First-principles data

Crystal  Case  Method  Remark  Quadrupole coupling C_Q of ¹⁷O [MHz]
amorphous InGaZnO4  O atom (bonded to 2 In, 1 Ga and 1 Zn; 3.69 Å from the defect) at an O vacancy holding one H (charge +1; as H on metal; the missing O was bonded to 2 In and 1 Ga; nearest metals Ga at 1.8 Å, In at 2.2 Å, In at 3.0 Å, Ga at 3.7 Å and Ga at 3.7 Å)  HSE06 on r2SCAN geometries  such values missed their lab check; a learned potential made the glass  3.05